[optB88-vdW//rev-vdW-DF2] dissociation of adsorbed SiCl3I into SiCl3* and I* on Si-terminated t-WSi2(112) (tetragonal) (remark: not checked against measurements): reaction energy relative to isolated adsorbed species, without coadsorbate interactions = -1.65 eV
[rev-vdW-DF2] surface reaction SiI2N(C(CH3)(NCH3))(CH3)(ads) → SiIN(C(CH3)(NCH3))(CH3)(ads) + I(ads) on CoSi(100) (Co/Si termination) (remark: not checked against measurements; an adsorbate has partly split; close to its periodic image, so may depend on the cell's size): reaction energy relative to isolated adsorbed species, without coadsorbate interactions = -0.31 eV
[ωB97M-V//r²SCAN+rVV10] Si(100)-(2×1), with one F on each dimer atom, etch step (*Si)SiF3 → *SiF + SiF2(g) (SiF2 leaving; once the site has reacted with 2 F2), 1.18 nm² cell (remark: not checked against measurements): ΔE_rxn before desorption of the products = 1.89 eV
[HSE06-D3(BJ)//r²SCAN+rVV10] model SiOCH: methylated a-SiO2, 2.8 Si-CH3 nm⁻², 1.4 OH nm⁻², reaction O-H* + WCl5 → O-WCl4* + HCl, surface cell area 1.45 nm² (remark: not checked against measurements; one patch of a glass that a learned potential made; the slab may have a lower form): reaction energy to the adsorbed products, relative to the separated reactants = -0.78 eV, ΔE_r for non-interacting reactants going to non-interacting products = -0.62 eV, ΔE_des (gaseous product) = 0.16 eV
[RPBE//rev-vdW-DF2] *CH2CH → *CH2 + *CH on the Si-terminated (110) facet of Mo3Si (remark: not checked against measurements): reaction energy relative to isolated adsorbed species, without coadsorbate interactions = 0.45 eV
[r²SCAN+rVV10] amorphous phase of Si4O5N2, reaction Si-O + H2O → Si-OH + H-O of one molecule with one Si-O bond, one bond chosen as representative, 1.62 Å long, coordination 3 O + 1 N at the attacked Si and 2 Si at the leaving O, angle at that O 124° (remark: this method missed its lab check on reaction energies; a learned potential made the glass; the attacked bond doesn't fully break): energy of the product minus that of the free molecule plus the empty glass = 1.12 eV
[optB88-vdW//rev-vdW-DF2] SiClF2(a) → SiClF(a) + F(a) on the Si-terminated (111) face of CoSi2 (remark: not checked against measurements): reaction energy relative to isolated adsorbed species, without coadsorbate interactions = 0.47 eV
[r²SCAN+rVV10//rev-vdW-DF2] CNH* → CN* + H* on Si/Ti-terminated Ti5Si3(0001) (remark: not checked against measurements; run without spin, with rev-vdW-DF2's change with spin added; the program warned about an electronic state): reaction energy relative to isolated adsorbed species, without coadsorbate interactions = -1.31 eV
[rev-vdW-DF2//r²SCAN+rVV10] amorphous Al2O3 with 7.2 OH per nm², reaction [C6H5N]H* + Mo(NMe2)4 → [C6H5N]Mo(NMe2)3* + HNMe2 (Mo(NMe2)4 = tetrakis(dimethylamido)molybdenum) at a full inhibitor layer of aniline (bound by aniline + OH* → C6H6N* + H2O; 4.5 per nm²), less one molecule per cell,, 1.11 nm² cell (remark: not checked against measurements; one patch of a glass that a learned potential made; the separated products may be too high; the slab has a lower form): ΔE_r for non-interacting reactants going to non-interacting products = 1.32 eV
[RPBE//rev-vdW-DF2] reaction Al(Me-amd)* → Al* + Me-amd* on Al/Sc-terminated Al3Sc(111), Me-amd: N,N'-dimethylacetamidinate (remark: this method puts whole depositions too far uphill): reaction energy relative to isolated adsorbed species, without coadsorbate interactions = 0.60 eV
[rev-vdW-DF2] the reaction Ti(CH3)Cl3* + Si* → Ti(CH3)Cl2* + SiCl* on Si-terminated C49-TiSi2(021) (axes a < c < b) (remark: this method puts whole depositions too far uphill; the surface itself rearranges): reaction energy relative to isolated adsorbed species, without coadsorbate interactions = -1.29 eV
[rev-vdW-DF2] reaction Ti(NH2)CpCl2* → Ti(NH2)CpCl* + Cl* on N/Ti-terminated TiN(100) (remark: this method puts whole depositions too far uphill): reaction energy relative to isolated adsorbed species, without coadsorbate interactions = -0.17 eV
[r²SCAN+rVV10//rev-vdW-DF2] elementary step *NbH → *Nb + *H on the Si-terminated (10-12) surface of NbSi2 (remark: this method puts whole depositions too far uphill; the surface itself rearranges): reaction energy relative to isolated adsorbed species, without coadsorbate interactions = -0.39 eV
[optB88-vdW//rev-vdW-DF2] the reaction AlF3* → AlF2* + F* on Al/Rh-terminated RhAl(110) (remark: this method puts whole depositions too far uphill): reaction energy relative to isolated adsorbed species, without coadsorbate interactions = 0.59 eV
[rev-vdW-DF2] the reaction MoO2NCl* → MoO2N* + Cl* on Mo/N-terminated β-Mo2N(001) (remark: this method puts whole depositions too far uphill): reaction energy relative to isolated adsorbed species, without coadsorbate interactions = -0.20 eV
[r²SCAN+rVV10//rev-vdW-DF2] elementary step *RuCl2(CO)3 + *SiI3 → *RuCl(CO)3 + *SiClI3 on the Ru–Si-terminated RuSi(110) surface (CsCl structure) (remark: this method puts whole depositions too far uphill): reaction energy relative to isolated adsorbed species, without coadsorbate interactions = 1.06 eV
[optB88-vdW//rev-vdW-DF2] the reaction CH3CH(CH3)OH* → CH3CH(CH2)OH* + H* on Ir(111) (remark: not checked against measurements): reaction energy relative to isolated adsorbed species, without coadsorbate interactions = -0.14 eV
[HSE06-D3(BJ)//r²SCAN+rVV10] a-WO3 surface (4.1 OH nm⁻²) representing the native oxide of tungsten, reaction O-H* + HfCpCl3 → O-HfCl3* + CpH (HfCpCl3 = trichloro(cyclopentadienyl)hafnium), surface cell area 1.46 nm² (remark: not checked against measurements; one patch of a glass that a learned potential made): reaction energy to the adsorbed products, relative to the separated reactants = -1.26 eV, ΔE_r for non-interacting reactants going to non-interacting products = -0.75 eV, ΔE_des (gaseous product) = 0.51 eV
[optB88-vdW//rev-vdW-DF2] H transfer from adsorbed CH3O to the Mo/Si-terminated tetragonal MoSi2(110) surface to give HCHO* and H* (remark: not checked against measurements): reaction energy relative to isolated adsorbed species, without coadsorbate interactions = 0.05 eV
[HSE06-D3(BJ)//r²SCAN+rVV10] GaN(0001) surface with spectator H adatoms away from the reaction site, reaction CH3* + H* → CH2* + H2(g) (elimination from an adsorbed fragment; the group's H leaves with the other site's H) at two neighbouring top atoms (Ga-CH3 and Ga-H), θ(H) = 3/4, in-plane cell area 1.05 nm² (remark: not checked against measurements): reaction energy to the separated products = 2.06 eV, ΔE_r at the best site identified, products at infinite separation = 1.93 eV, energy of reaction to the adsorbed products (desorption not included) = 1.91 eV, desorption energy of the volatile product = 0.15 eV
[rev-vdW-DF2] Ru(CH2)(ads) → Ru(ads) + CH2(ads) on Ru(0001) (remark: this method puts whole depositions too far uphill): reaction energy relative to isolated adsorbed species, without coadsorbate interactions = -0.21 eV
[RPBE//rev-vdW-DF2] H-elimination step cyclo[C(CHCH)CHCHCHCH]* → cyclo[C(CHCH)CCHCHCH]* + H* on an Rh(211) slab (remark: not checked against measurements): reaction energy relative to isolated adsorbed species, without coadsorbate interactions = 0.29 eV
[r²SCAN+rVV10//rev-vdW-DF2] the reaction CH3CH2CH2* → CH3CH2CH* + H* on Ni(111) (remark: not checked against measurements): reaction energy relative to isolated adsorbed species, without coadsorbate interactions = -0.18 eV
[rev-vdW-DF2//r²SCAN+rVV10] Nb(110) bearing 3.3 terrace Br per nm², etch step *NbBr3 + *Br → NbBr4(g) (the Nb is an adatom, and takes Br from the terrace), 1.23 nm² supercell (remark: not checked against measurements; other bonds change too): ΔE_rxn before desorption of the products = 0.32 eV